{"compound": "orthorhombic Eu2Mg2SiGe", "space_group": "#26", "method": "MACE-MPA-0 (machine-learned potential)", "remark": "without LO-TO splitting", "highest optical phonon frequency at Γ [cm⁻¹]": 258}
{"compound": "trigonal Ga3AlN3As", "space_group": "#156", "method": "optB86b-vdW", "cell volume per atom [Å3/atom]": 13.9}
{"compound": "MoWGe4", "space_group": "Cmmm", "system": "at 6 GPa", "method": "DFT-PBEsol", "electronic DOS in a window of about ±0.2 eV centered on the Fermi energy [states/eV per atom]": 0.241}
{"compound": "tetragonal PbMgSSe", "space_group": "#115", "system": "in the unit cell of CdMgSSe", "method": "HISS+SOC", "theoretical smallest valence-to-conduction band gap at the same k-point [eV]": 0.424}
{"compound": "tetragonal Ag2GaO4", "space_group": "#88", "method": "DFT-r2SCAN", "theoretical band-gap energy [eV]": 0.00}
{"compound": "tetragonal potassium azide", "method": "DFT-HSE06", "theoretical band-gap energy [eV]": 5.51}
{"compound": "HfZrGe2", "space_group": "Pm", "method": "PET-OMAD-S (machine-learned potential)", "cell volume per atom [Å3/atom]": 18.1}
{"compound": "orthorhombic Nb2VN3", "space_group": "#38", "method": "DFT-PBEsol", "remark": "doubtful", "electron-phonon coupling constant λ": 0.108, "electronic mean free path ℓ at 300 K [nm]": 15.50}
{"compound": "rhombohedral SrPtCuZn", "space_group": "#160", "method": "PET-OMAD-S (machine-learned potential)", "cell volume per atom [Å3/atom]": 21.0}
{"compound": "beta-gallium(III) nitride", "system": "(110)-plane biaxial strain: +1%", "measured": "unstrained GaN (phase not stated): thermal conductivity 2.1 W/(cm K) (298 K, high-quality single crystal)", "method": "PET-OMat-S (machine-learned potential)", "isotropic average of the lattice thermal conductivity tensor at 300 K [W/(m·K)]": 163.5, "Tr(κ_L)/3 at 300 K with zero isotopic mass variance [W/(m·K)]": 229.4}
{"compound": "triclinic Li2Ca2BrCl5", "space_group": "#1", "method": "DFT-HSE06", "theoretical band-gap energy [eV]": 6.56}
{"compound": "orthorhombic KSnH", "space_group": "#40", "method": "DFT-PBEsol", "lowest Γ-point phonon frequency excluding acoustic modes (imaginary reported as negative) [cm⁻¹]": 40.47}
{"compound": "monoclinic MgAs2S6", "space_group": "#12", "method": "DFT-r2SCAN", "remark": "doubtful: it relaxed to a cell whose proportions differ from the given one's by over 8%", "cell volume per atom [Å3/atom]": 22.7}
{"compound": "Tl2ICl", "space_group": "Amm2", "system": "-1% biaxial strain in the (001) plane", "method": "r²SCAN+rVV10", "cell volume per atom [Å3/atom]": 34.0}
{"compound": "hexagonal HfSiC2", "space_group": "#186", "method": "DFT-r2SCAN", "remark": "without LO-TO splitting", "highest optical phonon frequency at Γ [cm⁻¹]": 860}
{"compound": "MgInGa4S8", "space_group": "F-43m", "method": "DFT-r2SCAN", "unit cell dimension a [Å]": 10.40, "crystallographic density D_x [g/cm3]": 3.986, "nearest-neighbor distance averaged over all atoms [Å]": 2.455, "d_min(Ga–first shell) [Å]": 2.461, "maximum first-shell bond length around gallium [Å]": 2.518}
{"compound": "Al2NP", "space_group": "Pmn21", "system": "on the lattice of Ga2NP", "method": "DFT-HSE06", "theoretical band-gap energy [eV]": 1.03}
{"compound": "orthorhombic BaPb2F6", "space_group": "#71", "method": "DFT-r2SCAN", "formation enthalpy [eV atom⁻¹]": -3.10}
{"compound": "tetragonal TaPd2Ni", "space_group": "#123", "system": "(001)-plane biaxial strain: -2.4%", "method": "WC", "electronic DOS in a window of about ±0.2 eV centered on the Fermi energy [states/eV per atom]": 1.738, "mean Fermi velocity ⟨v_F⟩ [10⁵ m/s]": 1.733, "maximum site-projected spin moment [μ_B]": 0.000, "electron spin polarization in an energy window around E_F [%]": 15.16}
{"compound": "Pd3Cu5", "space_group": "Cmmm", "method": "SevenNet-0 (machine-learned potential)", "lowest Γ-point phonon frequency excluding acoustic modes (imaginary reported as negative) [cm⁻¹]": 66.99}
{"compound": "cubic Cs2ZnGeCl6", "space_group": "#225", "method": "DFT (LDA)", "transverse sound velocity v_t of the polycrystalline aggregate [km s⁻¹]": 2.292, "θ_D from the mean sound velocity [K]": 259.4}
{"compound": "rhombohedral magnesium scandium selenide", "space_group": "#166", "method": "r²SCAN+rVV10", "conduction-band effective mass [m_e]": 2.19}
{"compound": "orthorhombic NiAu2Ga", "space_group": "#47", "method": "DFT-HSE06", "remark": "without LO-TO splitting", "highest optical phonon frequency at Γ [cm⁻¹]": 191}
{"compound": "orthorhombic MgZn2SSe2", "space_group": "#36", "method": "PET-MAD-S 1.6 (machine-learned potential)", "lowest Γ-point phonon frequency excluding acoustic modes (imaginary reported as negative) [cm⁻¹]": 60.70}
{"compound": "LuTeF", "space_group": "R-3m", "method": "DFT-HSE06", "theoretical band-gap energy [eV]": 1.14}
{"compound": "Sc2SbTe", "space_group": "P4/mmm", "method": "DFT-HSE06", "remark": "doubtful: it includes the strain energy of another functional's geometry", "relative energy E_rel (reference: R-3m structure) [meV/atom]": 4.33}
{"compound": "rhombohedral Pb3Hg2Se5", "space_group": "#160", "method": "DFT-PBEsol", "remark": "doubtful", "mean high-frequency relative permittivity": 10.48, "orientationally averaged refractive index in the long-wavelength limit": 3.237}
{"compound": "monoclinic gallium vanadate", "space_group": "#13", "system": "in the unit cell of GaTaO4", "method": "DFT-PBEsol", "theoretical smallest valence-to-conduction band gap at the same k-point [eV]": 1.477}
{"compound": "tetragonal Ca2VO4", "space_group": "#139", "method": "rMS-RPBEl", "cell volume per atom [Å3/atom]": 12.3}
{"compound": "rhombohedral Nb2GaP", "space_group": "#166", "system": "in the unit cell of Zr2GaP", "method": "DFT-PBEsol", "lowest Γ-point phonon frequency excluding acoustic modes (imaginary reported as negative) [cm⁻¹]": 133.3, "ab-plane electron-phonon resistivity at 300 K [micro-ohm cm]": 72.12, "ρ_c (phonon-limited, 300 K) [micro-ohm cm]": 66.99, "electron-phonon coupling constant λ": 1.132, "electronic mean free path ℓ at 300 K [nm]": 1.906}
{"compound": "tetragonal PdAuAgIn", "space_group": "#119", "method": "DFT-HSE06", "cell volume per atom [Å3/atom]": 17.5}
{"compound": "orthorhombic IrGa", "space_group": "#62", "method": "DFT-r2SCAN", "crystallographic density D_x [g/cm3]": 14.65, "nearest-neighbor distance averaged over all atoms [Å]": 2.547, "unit cell dimension a [Å]": 6.162, "lattice constant b [Å]": 2.959, "cell length c [Å]": 6.513, "mean bond length between the Ga site and its 8 nearest neighbours [Å]": 2.614}